Computed values

With r2SCAN, we obtain for monoclinic KUBS₄ [P2₁/m] a formation enthalpy of -1.4 eV per atom.